First-principles data

- Ba<sub>4</sub>Au<sub>2</sub>AsP (P2/m): r2SCAN+rVV10 mean phonon frequency (Ba) 81 cm-1, mean phonon frequency (Au) 46 cm-1, mean phonon frequency (As) 116 cm-1, mean phonon frequency (P) 180 cm-1
- Gd<sub>3</sub>ONSe<sub>2</sub> (C2/m): DFT-r2SCAN mean phonon frequency (Gd) 126 cm-1, mean phonon frequency (O) 385 cm-1, mean phonon frequency (N) 458 cm-1, mean phonon frequency (Se) 137 cm-1
- AgZnNi<sub>2</sub>F<sub>8</sub> (C2/m): r2SCAN+U mean phonon frequency (Ag) 157 cm-1, mean phonon frequency (Zn) 188 cm-1, mean phonon frequency (Ni) 227 cm-1, mean phonon frequency (F) 288 cm-1
- scheelite erbium orthovanadate: DFT-r2SCAN mean phonon frequency (Er) 129 cm-1, mean phonon frequency (V) 407 cm-1, mean phonon frequency (O) 449 cm-1